Simulation summary

| Formula | Space group | Theory | Result |
|---|---|---|---|
| chalcopyrite CuBSe₂ | - | r2SCANh | formation energy from the elements -0.2 eV/atom |
| SrCaAs | I4/mmm | r2SCANh | theoretical minimum direct band gap 0.69 eV; ρ_calc 3.74 g cm⁻³ |
| CsLiBrCl | Cmcm | r2SCAN+rVV10 | average volume per atom 31 Å3/atom |
| lanthanum aluminum germanide (LaAlGe) | I4₁md | PBEsol | ρ_calc 5.79 g cm⁻³; total DOS at the Fermi energy 0.11 per eV per atom |
| AgPd₃S₄ | Pm3̄n | r2SCAN | net magnetic moment μ 0.0 μB per atom |
| Hf3Fe4Ge4 | Immm | LDA | formation energy from the elements -0.5 eV/atom |
| LiNpBi | P4/nmm | r2SCAN | net magnetic moment μ 1.6 μB per atom |
| NiFeF6 | Fm-3m | r2SCAN+U | average volume per atom 14 Å3/atom |